Calculated properties

compound & symmetry & theory & result \\
\hline
Ti$_3$Te$_2$Se & R32, No. 155 & r²SCAN & theoretical density 6.640 g/cm3; mean nearest-neighbour distance 2.712 angstrom; unit-cell edge length a 6.227 angstrom; lattice constant c 10.68 angstrom; mean distance between the titanium site and the 6 closest atoms 2.735 angstrom \\
LiCuGa$_2$Se$_3$S & P1, No. 1 & HSE & theoretical density 4.559 g/cm3; mean nearest-neighbour distance 2.361 angstrom; unit-cell edge length a 5.632 angstrom; lattice constant b 5.687 angstrom; lattice constant c 6.737 angstrom; average distance from Se to its 4 nearest neighbors 2.452 angstrom \\
Sr$_2$La$_4$Pd$_3$Pt$_3$ & I4/mmm, No. 139 & r²SCAN & theoretical density 9.094 g/cm3; mean nearest-neighbour distance 3.115 angstrom; unit-cell edge length a 5.205 angstrom; lattice constant c 22.04 angstrom; mean distance between the strontium site and the 14 closest atoms 3.486 angstrom \\
TiIrGa$_5$ & P4/mmm, No. 123 & r²SCAN & theoretical density 8.649 g/cm3; mean nearest-neighbour distance 2.590 angstrom; unit-cell edge length a 4.163 angstrom; lattice constant c 6.522 angstrom; mean distance between the titanium site and the 14 closest atoms 2.901 angstrom \\